First-principles data

Compound, System, Theory, Remark, Result
Si at the Hf site near the interface of orthorhombic Hf0.5Zr0.5O2(100) on a-SiO2, "6.3 Å inside o-Hf0.5Zr0.5O2 from interface #1, site with 7 O neighbours", HSE06, one site in one model; this method missed its lab check, "ε(0/-2) − E_VBM (orthorhombic Hf0.5Zr0.5O2) 5.01 eV; (0/-2) thermodynamic charge transition level referenced to the conduction-band minimum of orthorhombic Hf0.5Zr0.5O2, positive downward 0.55 eV; E_t − E_v (0/-2), a-SiO2 5.67 eV; trap level (0/-2) below E_C of a-SiO2 1.80 eV"
V_O–N complex near the o-Hf0.5Zr0.5O2(100)/a-Al2O3 interface, 0.7 Å from interface 1 on the amorphous Al2O3 side, HSE06, one site in one model; a metastable level; the defect moves or rebonds away from this site; includes a wider rearrangement of the stack; this method missed its lab check, ε(+3/+2) − E_VBM (orthorhombic Hf0.5Zr0.5O2) 1.47 eV; ε(+1/0) − E_VBM (orthorhombic Hf0.5Zr0.5O2) 2.96 eV